First-principles data

## Hf2VW (space group Fm-3m), on the lattice of Nb2VW
DFT (LDA) results
N(E) within ~0.2 eV of E_F: 1.753 states/eV per atom
average Fermi velocity: 4.120 10⁵ m/s
electron spin polarization in an energy window around E_F: -5.84 %
largest on-site spin moment: 0.554 μB

## ordered WS₀.₂₅Te₁.₇₅ (space group P3m1)
r2SCAN+rVV10 results
bulk modulus B_0: 43 GPa

## BaPtAlSn₂ (space group Imm2), in the unit cell of BaPtInSn₂
DFT-r2SCAN results
average nearest-neighbor distance: 2.857 Å
average nearest-neighbor distance at the 2-coordinate Al site: 2.663 Å

## LaYMo2N6 (space group Pm), -1.2% uniaxial strain along [001]
M06-HF results
calculated min. direct gap: 7.976 eV

## Cd₅HgTe₆ (space group P31m)
Stillinger-Weber (force field) results
elastic constant C44: 17.25 GPa
polycrystalline Poisson's ratio ν (Hill average): 0.306
isotropic aggregate V_P: 3.299 km s⁻¹
polycrystalline transverse sound velocity: 1.744 km s⁻¹
Debye characteristic temperature from elastic data: 179.2 K

## V5Fe (space group P4/mmm), on the lattice of Ta5Fe
DFT-PBEsol results
remark: doubtful
magnetic moment per atom: 0.04 μB per atom

## CsVOBr3Cl (space group P1), on the lattice of RbVOBr3Cl
DD-PBE0+SOC results
calculated min. direct gap: 2.642 eV

## wurtzite CdSe (space group P63mc), -1.5% biaxial strain in the (11-20) plane, other dimensions held
DFT-PBEsol results
strain-induced change in total energy: 5.025 meV atom⁻¹
mean biaxial stress (tension positive): -1.821 GPa

## KNa₂Au₃SbP (space group R3m), under biaxial strain of -1.6% in the (0001) plane
PET-OMat-S (machine-learned potential) results
strain-induced change in total energy: 1.882 meV atom⁻¹
mean biaxial stress (tension positive): -0.736 GPa

## WCoGe (space group P6₃mc)
HSE12s+SOC results
calculated E_gap: 0.00 eV

## Al₅P₂As₂Bi (space group R3m), under biaxial strain of -0.5% in the (0001) plane
optB88-vdW results
average volume per atom: 23.8 Å3/atom

## RbKMgH4 (space group I4mm), at 15 GPa
DFT-r2SCAN results
remark: without LO-TO splitting
ω_max(Γ): 1681 cm⁻¹

## Cu5Si (space group Cmmm)
DFT (LDA) results
calculated E_gap: 0.00 eV

## Pb5C3Ge2 (space group I-4m2)
DFT-r2SCAN results
bulk modulus B_0: 63 GPa

## InGa₅As₆ (space group P3m1)
DFT (LDA) results
remark: doubtful: it includes the strain energy of another functional's geometry
formation energy from the elements: -0.27 eV atom⁻¹

## K₃Sc₂AlSb₃H₃ (space group R3)
DFT-PBEsol results
average volume per atom: 27.3 Å3/atom

## rock-salt NaH
DFT (LDA) results
Hill shear modulus: 23.07 GPa
aggregate Young's modulus Y (VRH): 54.19 GPa
elastic constant C11: 56.03 GPa
elastic constant C12: 13.59 GPa
elastic constant C44: 24.40 GPa

## AlBAs₂ (space group P-4m2), under biaxial strain of -0.5% in the (001) plane
DFT-PBEsol results
lowest q = 0 optical phonon frequency ν_opt (minus sign if imaginary): 115.5 cm⁻¹
average κ_L at 300 K: 75.93 W/(m K)
phonon thermal conductivity κ_ph in the plane normal to c at 300 K: 80.76 W/(m K)
κ_ph ∥ c at 300 K: 66.28 W/(m K)
lattice thermal conductivity (κ_xx + κ_yy + κ_zz)/3 at 300 K with one isotope per element: 76.97 W/(m K)

## MgZrAg (space group P6₃/mmc)
DFT-PBEsol results
bulk modulus B_0: 87 GPa

## YScRuAg (space group P4mm)
PET-MAD-S 1.6 (machine-learned potential) results
formation energy from the elements: -0.48 eV atom⁻¹

## In₃Ga₂P₄As (space group Imm2), under biaxial strain of -1% in the (001) plane
DFT-PBEsol results
strain-induced change in total energy: 1.522 meV atom⁻¹
mean biaxial stress (tension positive): -1.041 GPa

## Mg₃AlGaS₆ (space group R3m)
DFT-HSE06 results
calculated E_gap: 1.29 eV

## Pd7Cd (space group Fm-3m)
DFT-r2SCAN results
lowest q = 0 optical phonon frequency ν_opt (minus sign if imaginary): 91.32 cm⁻¹

## Mn₂NiPt₉ (space group P-3m1), under biaxial strain of +0.8% in the (0001) plane
v2-sregTM results
magnetic moment per atom: 0.82 μB per atom